{"compound": "CsLiNpBr5", "space_group": "P-1", "method": "r2SCAN+rVV10", "effective density of states in the valence band at 300 K [cm⁻³]": 4.4e+20, "splitting between the top valence band and the next same-spin band [eV]": 0.10, "separation of the valence-band edges of the two spin channels [eV]": 1.96}
{"compound": "Tl5At2F3", "space_group": "C2/m", "method": "r2SCAN+rVV10 shifted to the HSE06 gap", "RI at 589 nm (37° from the c axis)": 2.65, "index of refraction along b at a wavelength of 589 nm": 2.76, "principal refractive index at 589 nm (42° from a)": 2.83}